formula; space group; system; method; frequency below which heat is carried (50%) [cm-1]; frequency below which heat is carried (90%) [cm-1]
Bi2MgPtO6; P21/c; at 300 K; r²SCAN; 41; 119